HSE06 predicts that lithium selenide (Li2Se) [I41md] has a theoretical energy band gap of 2.65 eV.

G0W0 with spin-orbit coupling predicts that CsRbKAuPb3Sn [P21/m] has a theoretical energy band gap of 1.15 eV.

HSE06 gives LiFeSe2 [I-42d] a theoretical energy band gap of 2.18 eV.

HSE06 gives Sr2Os2O7 [Fd-3m] a theoretical energy band gap of 1.00 eV.